When triclinic As<sub>4</sub>O<sub>7</sub>S [P-1, triclinic] is calculated with SevenNet-0+D3(BJ) (machine-learned potential), the volume is 17 Å³/atom.
We ran hybrid DFT (HSE06) on tetragonal barium zirconium selenide (BaZrSe<sub>3</sub>) [I4/mcm, tetragonal] and found that its calculated band gap is 1.4 eV.
We ran hybrid DFT (HSE06) on monoclinic CdPbSe<sub>3</sub>Sn [P2<sub>1</sub>/m, monoclinic] and found that its calculated smallest direct gap is 1.345 eV.
We ran SCAN+rVV10 on trigonal NbS<sub>2</sub>Se<sub>4</sub>Sn<sub>2</sub> [P3m1, trigonal] ((0001) biaxial strain, ε = -1.2%) and found that its volume is 24 Å³/atom.